According to r2SCAN+D3(BJ), CrB-type CaSi (space group Cmcm) (remark: doubtful) has an average v$_{F}$ of 3.690 10⁵ m/s. At the PET-OMAD-S (machine-learned potential) level, the (110) face of zincblende GaN (space group F-43m, no. 216) (t$_{film}$ = 9.7 Å) shows a surface energy per unit area of 1.87 J/m2. According to DFT-r2SCAN, a two-dimensional crystal of Hf$_{2}$ZrSe$_{3}$S$_{2}$Te has an EA of 5.00 eV. According to PW91, the (001) surface of Fe2Co3 (space group I4/mmm) (21.3 Å film) has a vacuum work function of 3.74 eV. According to PET-OMat-S (machine-learned potential), the (001) face of ZnBi (space group Pbca, no. 61) (t$_{film}$ = 8.5 Å) has a surface energy per unit area of 0.12 J/m2. According to RPBE, the (100) surface of MoAs2 (space group I4/mmm) (8.4 Å film) has a calculated band-gap energy of 0.00 eV. As measured, bulk MoAs2 (C2/m) has a band gap of 0 eV (a metal, no gap). According to SevenNet-0 (machine-learned potential), HfPbGeSiO$_{8}$ (space group P-1, no. 2) has a formation energy of -2.04 eV/atom. At the PBE+D3(BJ) level, Se (space group P3$_{1}$21, no. 152) shows a calculated width of the largest electronic gap close to E$_{F}$ of 0.468 eV and a calculated energy gap between occupied and unoccupied states of 0.468 eV. As measured, Se (P3121) has a band gap of 1.8 eV (0 K).